First-principles data

added Hf atom in a-W₃₆Si₁₄N₅₀, atom relaxed after insertion at the largest voids, unweighted mean over sites / PBEsol on r2SCAN geometries (remark: the same calculation in r2SCAN missed its lab check; a learned potential made the glass; single hops understate the barrier to diffusion) / barrier of the easiest single hop: 2.61 eV
As vacancy near the Al₂O₃/Ga-terminated GaAs(001) interface, 1.7 Å into GaAs from interface 1 (cation-terminated top (001) face of GaAs, in contact with Al₂O₃) / HISS (remark: one site in one model; one charge is only metastable; includes a wider rearrangement of the stack; the same calculation in HSE06 missed its lab check) / transition level above valence band of GaAs (+2/+1): -0.18 eV
rutile titanium dioxide, substitutional Tc impurity at the Ti site, N↑ − N↓ equivalent to 3 μB at q = 0 and 2 μB at q = -1 / DD-r2SCAN (remark: depends on the cell's size; the host also self-traps holes; such barriers missed their lab check, and real ones can be far lower) / classical capture barrier from the configuration-coordinate curves (hole capture at charge -1): 1.37 eV
HCl-modified (0.9 nm⁻²) reconstructed a-InGaZnO₄ surface with OH, recoil ejection of Cl from the surface, one trajectory with 4.817 eV imparted along the outward normal to the topmost atom, Cl, held to the surface by 1 Cl-In bond, 1.16 nm² surface cell at 0 K / r2SCAN molecular dynamics (remark: a learned potential made the glass) / kinetic energy of the Cl along the normal (at 10.3 fs): 4.28 eV / kinetic energy of the Cl along the normal (at 22.3 fs): 3.37 eV / kinetic energy of the Cl along the normal (at 34.3 fs): 2.67 eV / kinetic energy of the Cl along the normal (at 47.8 fs): 2.12 eV / kinetic energy of the Cl along the normal (at 62.8 fs): 1.71 eV
a shorted capacitor of wurtzite Al0.67Sc0.33N (0001) between Ru(0001) electrodes, 8 cation planes thick, ordered alloy with zigzag chains of the rarer cation, hcp Ru strained to fit the film, abrupt single-domain model, with 1 N added for each outermost cation at its top interface, polarized away from the top interface / PBEsol on r2SCAN+rVV10 geometries (remark: the same calculation in HSE06 missed its lab check) / electron barrier (interface that the polarization points away from): 2.07 eV / electron barrier (interface that the polarization points toward): 1.29 eV / hole barrier (interface that the polarization points away from): 0.54 eV / hole barrier (interface that the polarization points toward): 1.32 eV
clean AlN(10-10), reaction B(C2H5)3(g) → B(C2H5)2* + C2H5* (dissociative adsorption; B(C2H5)2 goes to the N atom and C2H5 to the Al atom) at two bonded surface atoms (bare Al and bare N), 1.23 nm² cell / r2SCAN+rVV10 (remark: charges from the smooth valence density) / total Bader charge of the atoms that came from the gas (at the transition state): -0.15 e / total Bader charge of the atoms that came from the gas (with the products adsorbed): -0.12 e
elementary step PtCl₂(CO)₂* → PtCl(CO)₂* + Cl* on the Pt-precovered (17.7 per nm²) Si-terminated PtSi(011) surface, axes b < a < c, 1.58 nm² surface supercell / harmonic transition-state theory on rev-vdW-DF2 (remark: this method missed its lab check on clean surfaces' barriers; the surface itself rearranges; may be too fast, as any rise to the separated fragments isn't counted) / log10 of the reaction probability per collision from the gas (300 °C): 0.0
amorphous In-Ga oxide (In:Ga = 1:1), O atom (bonded to 1 In and 2 Ga; 3.72 Å from the defect) at interstitial H (charge -1; as a hydroxyl; nearest metals Ga at 2.4 Å, Ga at 2.6 Å, Ga at 2.6 Å, In at 2.7 Å and In at 3.4 Å) / LAK on r2SCAN geometries (remark: such values missed their lab check; a learned potential made the glass; metals trap two of the electrons, and in HSE06 such forms are almost never as stable as charge +1) / quadrupole coupling C_Q of ¹⁷O: 4.94 MHz
diffusion of the pair of substitutional Cl and a vacancy on Si sites along the (114)[1-10] symmetric tilt grain boundary in C11b WSi2 / r2SCAN (remark: not checked against measurements) / migration barrier (along [1-10]): 2.22 eV / migration barrier (along [22-1]): 4.12 eV / migration barrier in the easiest direction minus the bulk's: 0.65 eV / migration barrier in the easiest direction minus the bulk's, plus the segregation energy: -2.29 eV
hydroxylated monoclinic-phase HfO₂ (-111) bearing 2.3/nm² terminal OH and 2.3/nm² bridging OH, ordered monolayer of the aminosilane C8H21NSi (O-H* + R-SiMe2(NMe2) → O-SiMe2R* + HNMe2, R = butyl), 2.29 molecules/nm², 1 per cell / rev-vdW-DF2 (remark: not checked against measurements) / reaction energy per molecule (from the uncoated surface and the gas, negative if favourable): -1.18 eV / reaction energy per area (from the uncoated surface and the gas, negative if favourable): -2.7 eV/nm²
bare NiSi(010), in the setting Pnma, whose b is the shortest axis, surface Ni atom (bonded to 4 Si, and to I and Hf of the adsorbate; 0.2 Å above the adsorbate-free surface's top heavy atom) beside reacted HfI4 (split into HfI2 (on Ni and Si), I (on Ni) and I (on Si)), coverage 0.89 per nm² / r2SCAN on r2SCAN+rVV10 geometries (remark: the thin slab distorts; the surface is metastable, as it has a lower form; other products may be lower) / Bader charge of Ni (ground state): -0.45 e / Bader charge of Ni (with the core hole, counting its charge): -0.07 e
amorphous indium-zinc oxide (2:1 In:Zn), In atom (with a share of the trapped electrons; neighbours O at 2.12, 2.19, 2.19, 2.32 and 2.34 Å; nearest metal In at 2.87 Å; 2.07 Å from the defect) at an O vacancy holding one H (charge -1; as H on metal; the missing O was bonded to 3 In; nearest metals In at 1.8 Å, In at 2.1 Å, In at 2.7 Å, In at 3.5 Å and In at 3.6 Å) / r2SCAN ΔSCF (remark: not checked against measurements; a learned potential made the glass; it may ionize in a larger cell; metals trap two of the electrons, and in HSE06 such forms are almost never as stable as charge +1; without the cell's charged background, about 0.2 eV higher per unit of positive charge) / core-level In 3d binding-energy shift (relative to its element's mean in the defect-free film): -0.70 eV